[HSE06] sulvanite-type copper tantalum sulfide, Cl on the S site: (1+/0) thermodynamic transition level above the valence band edge = 1.90 eV, (1+/0) thermodynamic transition level below the conduction band edge = 1.02 eV, (0/1-) thermodynamic transition level above the valence band edge = 2.74 eV, (0/1-) thermodynamic transition level below the conduction band edge = 0.18 eV
[r²SCAN with HSE06 band edges] LiNbO₂ (lithium niobite) [R3m], F on the O site, site 3a at 0 0 0.42 (remark: further charges may be stable): zero-phonon line for hole capture in charge state 0 = 1.32 eV, Franck-Condon shift dFC for capture of a hole by a center of charge 0 = 0.62 eV, mean phonon energy Eph for capture of a hole by the 0 charge state = 35 meV, lower bound to the Huang-Rhys S factor for hole capture at a centre in charge state 0 = 17.5, classical hole capture barrier from the configuration coordinate diagram (initial charge 0) = 0.20 eV, emission maximum assuming radiative hole capture by a center of charge 0 = 0.70 eV
[r²SCAN+rVV10] Ba₅P₉ [Fdd2], (100) facet, P-terminated, with P, P and P beneath: surface energy = 0.71 J m-2
[r²SCAN with HSE06 band edges] rutile tin(IV) oxide [P4₂/mnm], Mg interstitial (remark: further charges may be stable): (2+/1+) thermodynamic transition level below the conduction band edge = 0.10 eV, (1+/0) thermodynamic transition level below the conduction band edge = 0.02 eV
[r²SCAN] Y₃ZrZn₄ [P4/mmm], (001) facet, Zn-terminated, with Y, Zn and Zr beneath: work function Φ = 4.25 eV
[HSE06] Zr0.741Te0.259Se2 [P-3m1], random alloy: separation between the VBM and the conduction-band edge close to wave vector (0, 0.19, 0.09) = 2.03 eV, separation between the VBM and the conduction-band edge close to wave vector (0.07, 0, 0.36) = 2.03 eV, separation between the VBM and the conduction-band edge close to wave vector (0.18, 0, 0.2) = 2.05 eV, energy of the lowest conduction band at A above the valence band top = 2.06 eV
[HSE06] Ba4SrSn5O15 [P4/mmm], (001) surface, ending in SnO2 over SrO, from the bulk band edges: CBM depth below vacuum = 3.65 eV
[r²SCAN] Hf3GeO8 [I-42m], (101) surface, ending in O over Hf: average surface energy = 1.73 J m-2, energy of filled surface states above the top of the valence band = 0.13 eV, depth of empty surface states below the conduction band minimum = 0.84 eV, half the trace of the mean surface stress tensor (tensile positive) = 1.9 N/m
[r²SCAN+U] Ba₃MnSb₂O₉ [C2/c], (110) facet, terminated by half a layer of Ba₂Mn₂, with O beneath: local moment on the manganese atoms nearest the surface = 3.79 μ_B
[r²SCAN+rVV10] Ge₂Sb₂S₅ [P3̄m1]: computed SOC-corrected band gap = 0.00 eV
[r²SCAN+rVV10] TlMgAsO₄·6H₂O [Pmn2₁]: distance between the nearest hydrogen and oxygen atoms = 0.98 Å, distance between the nearest arsenic and oxygen atoms = 1.68 Å, distance between the nearest magnesium and oxygen atoms = 2.06 Å, distance between the nearest thallium and oxygen atoms = 2.92 Å
[r²SCAN+rVV10 with HSE06 band edges] I-copper tungsten sulfide [I4̄2m], W-site vacancy, in the growth that favours it most (remark: further charges may be stable): ΔEf(q = 0) with the Fermi energy at the VBM = 2.12 eV, ΔEf(q = -1) with the Fermi energy at the VBM = 3.69 eV, ΔEf(q = -2) with the Fermi energy at the VBM = 5.96 eV